Computed values

DFT-r2SCAN run on GeSi4Te2 (space group No. 166) finished: density = 4.27 g/cm³, cohesive energy = 3.77 eV/atom, states at Fermi level = 0.05 per eV per atom
r2SCAN+rVV10 run on TlPbBr3 (space group No. 63) finished: density = 6.38 g/cm³, energy above competing phases = 17 meV/atom, cohesive energy = 3.00 eV/atom
DFT-r2SCAN run on Li5NpO6 (space group No. 151) finished: density = 5.38 g/cm³, energy above competing phases = -11 meV/atom, cohesive energy = 4.90 eV/atom
DFT-r2SCAN run on Sr3O(O2)2 (space group No. 12) finished: density = 4.73 g/cm³, energy above competing phases = 29 meV/atom
DFT-r2SCAN run on Sc2Ni2Sn (space group No. 71) finished: density = 6.33 g/cm³, energy above competing phases = 29 meV/atom, cohesive energy = 4.70 eV/atom, states at Fermi level = 0.62 per eV per atom
r2SCAN+rVV10 run on PbSn3S4 (space group No. 36) finished: density = 5.75 g/cm³, cohesive energy = 3.79 eV/atom
r2SCAN+rVV10 run on KH4ClF4 (space group P2) finished: density = 1.71 g/cm³, cohesive energy = 3.31 eV/atom
DFT-r2SCAN run on Na2MgTiS4 (space group No. 3) finished: density = 2.69 g/cm³, energy above competing phases = 8 meV/atom, cohesive energy = 4.09 eV/atom
DFT-r2SCAN run on PdAu2 (space group No. 141) finished: density = 16.70 g/cm³, energy above competing phases = 2 meV/atom, cohesive energy = 3.75 eV/atom, states at Fermi level = 0.32 per eV per atom
DFT-r2SCAN run on Mo2Ir6B (space group No. 164) finished: density = 18.11 g/cm³, energy above competing phases = 229 meV/atom, cohesive energy = 6.82 eV/atom, states at Fermi level = 1.00 per eV per atom
BEEF-vdW run on K3TlO2 (space group No. 45) finished: density = 3.93 g/cm³
DFT-r2SCAN run on FeP4 (space group No. 14) finished: density = 4.18 g/cm³, energy above competing phases = 66 meV/atom, cohesive energy = 3.93 eV/atom; vs expt.: FeP4 (monoclinic, P21/c): density = 4.13 g/cm³ (298 K, X-ray density)